Computed values

Compound; System; Theory; Remark; Atomic s spin population ρs in the PAW sphere [electrons]; p-orbital spin population in the atom's PAW sphere [electrons]
a-InGaZnO₄ (low density, 5.24 g/cc); "O atom (neighbours Ga at 1.82 Å (which has 3 O), Zn at 1.92 Å (4 O), In at 2.24 Å (6 O); 1.96 Å from the defect) at an O vacancy (charge +1; the missing O was bonded to 1 Ga and 2 Zn; nearest metals Ga at 1.5 Å, Zn at 1.8 Å, Zn at 2.1 Å, Zn at 3.4 Å and Ga at 3.6 Å)"; LAK on r²SCAN geometries; "a learned potential made the glass; this form is never the stable one in HSE06"; 0.006; 0.069